Simulation summary

## InGaAs2(110)/CaSi interface
r2SCAN results
interfacial energy σ: -0.28 J/m2

## film of MgSiAs2(100) on MgGeAs2(100), coincidence cell 3
HSE06 results
remark: not checked against measurements
valence band offset (MgSiAs2 relative to MgGeAs2): -0.19 eV
conduction band offset (MgSiAs2 relative to MgGeAs2): 0.03 eV

## crystalline AlW/ZrO2 gate stack
r2SCAN results
remark: a learned potential made the glass; this method failed its lab check
metal gate effective work function: 3.733 eV

## Hg0.0625Mg0.9375Te/CdTe heterojunction grown on CdTe(001)
HSE06 with spin–orbit coupling results
conduction band offset (CdTe relative to Hg0.0625Mg0.9375Te): -0.865 eV
valence band offset (Hg0.0625Mg0.9375Te relative to CdTe): -0.551 eV
computed energy gap of Hg0.0625Mg0.9375Te: 2.682 eV
computed energy gap of CdTe: 1.266 eV

## ZrGa2 on AlN(10-10)
r2SCAN results
interfacial energy σ: 2.22 J/m2

## Hf0.9La0.1O1.95/Si heterojunction
r²SCAN with hybrid band edges results
remark: a learned potential made the glass; this method failed its lab check
conduction band offset (Hf0.9La0.1O1.95 relative to Si): 1.667 eV
valence band offset (Si relative to Hf0.9La0.1O1.95): 3.292 eV

## Co(0001) on top of MoO2(100) (tugarinovite structure)
r²SCAN+rVV10 results
remark: this method failed its lab check
ideal work of separation: 1.92 J/m2
Wad (capped at 2γ_metal): 1.92 J/m2
Young contact angle θY: 104 deg

## Al0.3125Ga0.6875As0.5Sb0.5/Al0.1875Ga0.8125Sb heterojunction grown on InP0.6875Sb0.3125(001)
HSE06 with spin–orbit coupling results
conduction band offset (Al0.1875Ga0.8125Sb relative to Al0.3125Ga0.6875As0.5Sb0.5): 0.270 eV
valence band offset (Al0.3125Ga0.6875As0.5Sb0.5 relative to Al0.1875Ga0.8125Sb): -0.208 eV
computed energy gap of Al0.3125Ga0.6875As0.5Sb0.5: 0.749 eV
computed energy gap of Al0.1875Ga0.8125Sb: 0.810 eV

## Fm-3m Cu(100) on P4mm BaTiO3(100)
r²SCAN+rVV10 results
remark: this method failed a lab check: work of separation
ideal work of separation: 1.40 J/m2

## ZnO(000-1)/Ag3Sb interface
r²SCAN with HSE06 band edges results
remark: this method failed its lab check
n-type SBH: 1.02 eV
p-type SBH: 1.48 eV

## Ag(111) on top of Si-terminated La2SiO5(010) (X1 oxyorthosilicate structure)
r²SCAN+rVV10 results
remark: this method failed a lab check: a work of adhesion's change between two substrates
ideal work of separation: 0.69 J/m2
Wad (capped at 2γ_metal): 0.69 J/m2
Young contact angle θY: 116 deg

## Bi(0001) on top of TaN(001) (rock salt structure)
r²SCAN+rVV10 results
Young contact angle θY: 0 deg
equilibrium interfacial distance d0: 2.78 angstrom

## largely disordered CdZn/HfO2 gate stack, with 7 interfacial O atoms per nm²
r²SCAN with HSE06 band edges results
remark: a learned potential made the glass; doubtful
p-type SBH: 3.098 eV

## In(101) on top of ZnO(10−10) (wurtzite structure)
r²SCAN+rVV10 with HSE06 band edges results
n-type SBH: -0.12 eV
observed: In on ZnO: Schottky barrier for electrons 0.3 eV (300 K)

## Pt3Te4(0001)/Ti(0001) junction
r²SCAN+rVV10 results
ideal work of separation: 2.45 J/m2
shortest distance across the interface: 2.62 angstrom
work function of Pt3Te4 minus that of Ti: 0.09 eV

## LaMg on amorphous ZrO2
r2SCAN results
remark: a learned potential made the glass; this method failed a lab check: effective work function on HfO₂
metal gate effective work function: 3.570 eV